Simulation summary

CdPbO3 (R-3); r2SCAN (remark: doubtful: the gap is so narrow that the bands may be inverted); conduction-band effective mass: 0.12 m_e
monoclinic Sn$_{2}$Ge$_{6}$Se$_{3}$STe$_{4}$ (Pm, monoclinic); r2SCAN (remark: doubtful); conduction-band effective mass: 0.30 m_e
Ca6Si2SO (C2/m); HSEsol; conduction-band effective mass: 0.25 m_e
monoclinic GeS$_{2}$ (P2$_{1}$/c, monoclinic); PBEsol+D3(BJ); conduction-band effective mass: 0.72 m_e
Al2S2Te (I41md); r2SCAN; conduction-band effective mass: 0.50 m_e
monoclinic ZrSnGeSiO$_{8}$ (Pm, monoclinic); MS1; conduction-band effective mass: 0.42 m_e
monoclinic Mg$_{4}$Ge$_{2}$SnSiN$_{8}$ (C2, monoclinic); SCAN; conduction-band effective mass: 0.25 m_e
monoclinic SnGeHf$_{2}$Br$_{12}$ (C2/m, monoclinic); MS0 (remark: doubtful); conduction-band effective mass: 0.64 m_e
monoclinic HfSn$_{2}$S$_{4}$Se$_{2}$ (C2/m, monoclinic), 2D slab, 1 layer; r²SCAN+D3(BJ); conduction-band effective mass: 0.62 m_e
monoclinic ordered Mo$_{0.75}$W$_{0.25}$O$_{3}$ (Cm, monoclinic); rev-vdW-DF2 (remark: doubtful); conduction-band effective mass: 0.84 m_e
rhombohedral NaSrPb$_{3}$B$_{3}$N$_{6}$ (R-3m, rhombohedral); mTASK; conduction-band effective mass: 0.35 m_e
trigonal CsAgTeCl$_{6}$ (P312, trigonal); HSE06 (remark: doubtful); conduction-band effective mass: 1.61 m_e